compound & system & functional & isotropic ¹⁴N hyperfine coupling a [MHz] & axial ¹⁴N hyperfine coupling b (A∥ = a + 2b) [MHz] & quadrupole coupling eQVzz/h of ¹⁴N [MHz] & field-gradient asymmetry η & net spin on the atom (in its Voronoi cell) [electrons] & net s spin on the atom (in its PAW sphere) [electrons] \\
\hline
wurtzite AlN & Zn atom occupying an Al lattice site next to a Mg atom occupying an Al lattice site, charge 0, spin 1, about Cs symmetry, nucleus: N with 2 Al at 1.88 Å, 1 Mg at 2.06 Å and 1 Zn at 2.06 Å, with the most spin & hybrid DFT (HSE06) & 7.58 & 13.8 & 5.44 & 0.01 & 0.654 & 0.014 \\